First-principles data

Migration of the Mn interstitial in hexagonal tantalum mononitride (P-62m, #189) was studied in optB86b-vdW on r2SCAN geometries (remark: not checked against measurements; a lower path may be missing), where its migration barrier (along [001]) equals 1.21 eV and its upper bound on the migration barrier (in all three dimensions) equals 1.66 eV.